DFT results

At the LAK on r²SCAN geometries level, a Zn atom (neighbours O at 1.98, 1.99, 2.04 and 2.07 Å; nearest metal Ga at 2.87 Å; 4.38 Å from the defect) at an O vacancy holding one H (charge 0; as H on metal; the missing O was bonded to 2 Ga and 2 Zn; nearest metals Ga at 1.8 Å, Ga at 1.8 Å, Zn at 2.3 Å, Zn at 2.3 Å and Zn at 3.5 Å) in amorphous Ga-Zn-O with Ga:Zn = 1:1 (remark: a learned potential made the glass; this form is never the stable one in HSE06) shows a N_s↑ − N_s↓ in the atom's PAW sphere of 0.003 electrons, a p-orbital spin population in the atom's PAW sphere of 0.000 electrons and an atomic d spin population ρ_d within the PAW radius of 0.001 electrons. According to LAK on r²SCAN geometries, an O atom (neighbours Zn at 1.97 Å (which has 3 O), Zn at 1.99 Å (4 O), Zn at 2.00 Å (4 O), In at 2.34 Å (5 O); 2.97 Å from the defect) at an O vacancy (charge +1; the missing O was bonded to 1 In and 2 Zn; nearest metals Zn at 1.7 Å, Zn at 1.9 Å, In at 2.1 Å, Zn at 3.4 Å and Zn at 3.5 Å) in amorphous In-Zn-O with In:Zn = 1:1 (remark: a learned potential made the glass; this form is never the stable one in HSE06) has a N_s↑ − N_s↓ in the atom's PAW sphere of 0.002 electrons and a p-orbital spin population in the atom's PAW sphere of 0.046 electrons.